First-principles data

## Ba2Ag2PSb [P-6m2]
SevenNet-0 (machine-learned potential) results
incompressibility: 46 GPa

## orthorhombic WNbCAs [#51]
PET-MAD-S 1.6 (machine-learned potential) results
incompressibility: 184 GPa

## trigonal ordered Cd₀.₅Zn₀.₅O [#156]
vdW-DF2 results
incompressibility: 101 GPa

## δ-TaN [#225]
r2SCAN meta-GGA results
incompressibility: 353 GPa
experimental value: TaN (phase not stated): bulk modulus 288 GPa

## tetragonal AgCu₂La₂ [#127]
PBE+D3 results
incompressibility: 58 GPa

## trigonal ordered Ge₀.₅Sn₀.₅S₁.₅Se₀.₅ [#156], in the ZrSnS₃Se lattice
rVV10 results
incompressibility: 25 GPa

## monoclinic Zr₄Hf₃N₇ [#12]
PET-OMat-S (machine-learned potential) results
incompressibility: 243 GPa

## In3Ga2AlN6 [P3m1]
PET-OMat-S (machine-learned potential) results
incompressibility: 141 GPa

## hexagonal AlInTe₃ [#194]
PET-OMat-S (machine-learned potential) results
incompressibility: 40 GPa

## tetragonal Ti₂NaLaO₆ [#123]
DFT (PBE) results
incompressibility: 178 GPa

## rhombohedral ZnBe₃S₃Se [#160]
DFT (PBEsol) results
incompressibility: 85 GPa

## orthorhombic ZrBa₂GeO₆ [#38], in the Pb₂ZrGeO₆ lattice
r²SCAN+rVV10 results
incompressibility: 142 GPa